## half-monolayer (2×1) phase of O in triply coordinated sites on W(110), surface W atom (bonded to 2 O and 10 W, and to Cl of the adsorbate; 1.1 Å below the adsorbate-free surface's top heavy atom; one of 2 alike) beside the adsorbed product of the step TiCl4 → TiCl3* + Cl*, coverage 0.88 per nm²
RPBE ΔSCF on r²SCAN+rVV10 geometries results
remark: its lab check passed, but had no case like this; the product may have lower forms
W 4f7/2 BE (vs. EF, one-point calibration to experiment): 31.83 eV
EB(W 4f7/2) − EB(substrate W 4f7/2): 0.44 eV